Calculated properties

| Formula | Symmetry | System | Method | Electron affinity [eV] |
|---|---|---|---|---|
| (100)-oriented Ca4FeO5 surface | #87 | 3.7 Å film | DFT-r2SCAN | 1.68 |